First-principles data

Crystal & Space group & Functional & Reflectance (450 nm) [%] & Reflectance (550 nm) [%] & Reflectance (633 nm) [%] & Reflectance (650 nm) [%] \\
\hline
Zn5Ga2 & Ibam & r2SCAN meta-GGA & 84 & 84 & 85 & 85 \\
Rb & I4/mmm & r2SCAN meta-GGA & 75 & 83 & 85 & 85 \\
Cu4 Sb1 & I4/m & r2SCAN meta-GGA & 59 & 66 & 66 & 66 \\
Fe3 Mn2 Zn1 & P4/mmm & r2SCAN meta-GGA & 57 & 60 & 62 & 63 \\
Al2 Co1 & I4/mmm & r2SCAN meta-GGA & 52 & 53 & 50 & 49 \\
Ru1 Ti3 & Immm & r2SCAN meta-GGA & 54 & 55 & 58 & 58 \\
Al1 Hf1 Ni1 Rh1 & F-43m & r2SCAN meta-GGA & 42 & 37 & 39 & 40 \\
Pd5 Sn1 & Cmme & r2SCAN meta-GGA & 58 & 62 & 65 & 66 \\